Computed values

The Cu interstitial (Cu_i) in B1 MgO was studied in DD-RSH-CAM (remark: a lower state may be missing; a further charge may be stable; this method missed its lab check), where its q_max (stable charge states) equals 2 e and its lowest stable charge state q equals -1 e.
Within r2SCAN with HSE06 band edges, a Ge substitutional on Ti (Ge_Ti) in rutile (TiO2) (remark: a charge may not be stable) is found to have a q_max (stable charge states) of 1 e and a lowest stable charge state q of 0.00 e.
A Cl substitutional on As (Cl_As) in zinc-blende GaAs (#216) was studied in DD-RSH-CAM, where its q_max (stable charge states) equals 2 e and its lowest stable charge state q equals 0.00 e.
The Al interstitial (Al_i) in InSb-I was studied in HSE06 hybrid DFT (remark: a lower state may be missing; this method missed its lab check), where its q_max (stable charge states) equals 1 e and its lowest stable charge state q equals 0.00 e.
Within HSE06 hybrid DFT, H on O's site in cubic Y2O3 (Ia-3) (remark: a further charge may be stable; this method missed its lab check) is found to have a q_max (stable charge states) of 1 e and a lowest stable charge state q of -1 e.
A B substitutional on S (B_S) in rhombohedral MoS2 (on the 3a site with 3 Mo neighbours at a mean 2.40 Å) was studied in DD-RSH-CAM, where its q_max (stable charge states) equals 0.00 e and its lowest stable charge state q equals -1 e.
Within r2SCAN with HSE06 band edges, a vanadium substitutional on Al in cubic AlAs (remark: this method missed its lab check) is found to have a q_max (stable charge states) of 1 e and a lowest stable charge state q of -1 e.
The Mg interstitial (Mg_i) in ordered Ge0.25Si0.75 (#115) (an ordered alloy) was studied in HSE06 hybrid DFT (remark: a lower state may be missing; a further charge may be stable; this method missed its lab check), where its q_max (stable charge states) equals 2 e and its lowest stable charge state q equals 0.00 e.
Within DD-RSH-CAM, the N interstitial (N_i) in trigonal YOF (remark: a lower state may be missing; a further charge may be stable; the carriers may be the host's own; a charge may not be stable; this method missed its lab check) is found to have a q_max (stable charge states) of 3 e.
The Ni interstitial (Ni_i) in 4H-SiC (#186) was studied in DD-RSH-CAM (remark: a lower state may be missing; a further charge may be stable; this method missed its lab check), where its q_max (stable charge states) equals 2 e and its lowest stable charge state q equals 0.00 e.
A substitutional Mg impurity (Mg_Ge) in diamond-cubic Ge was studied in HSE06 hybrid DFT (remark: a further charge may be stable; this method missed its lab check), where its q_max (stable charge states) equals 0.00 e and its lowest stable charge state q equals -2 e.
Na on Pb's site in tetragonal PbTiO3 (P4mm) was studied in r2SCAN with HSE06 band edges (remark: this method missed its lab check), where its q_max (stable charge states) equals 0.00 e and its lowest stable charge state q equals -1 e.